| crystal | space group | case | functional | remark | result |
|---|---|---|---|---|---|
| cubic ordered AlSb0.25As0.75 | P-43m | - | LAK | - | volume 25.2 Å³/atom |
| Ir2Ni | - | (0001) surface slab, slab thickness ca. 13 Å, Miller indices {111} in the underlying cubic lattice, Pd substitution at the outermost Ir positions | RPBE | - | work function 4.88 eV |
| orthorhombic ordered W0.25Mo0.75S2 | Pmm2 | neutral molybdenum-on-sulfur antisite (site 3 of 4), 24-site supercell | r²SCAN+rVV10 | - | net spin moment of the cell 2 μB; largest spin moment on one atom 1.882 μB |
| monoclinic In4PNAs2 | Pm | - | PBEsol | - | density 5.682 g/cm³; mean distance to the nearest neighbour 2.381 Å; mean distance from P to its 4 nearest neighbours 2.550 Å; mean distance from N to its 4 nearest neighbours 2.278 Å |
| triclinic ordered Ga0.25Al0.75As | P1 | neutral vacant gallium site, 32-atom cell, chemical potentials of the pure elements | revPBE | doubtful: it includes the strain energy of another functional's geometry | formation energy 3.33 eV |
| CdZn2O3 | Cmc21 | - | PBEsol+U | - | mean electron effective mass 0.10 m_e |
| α-BiB3O6 | C2 | neutral O vacancy (site 3 of 3), 30-atom cell | r2SCAN | - | mean outward shift of the defect site's first shell of neighbours -0.313 Å; largest shift of a host atom 0.428 Å |
| monoclinic ordered Sc0.6Ga0.4N | C2/m | - | PBE | - | hole mass (harmonic mean over directions) 0.460 m_e |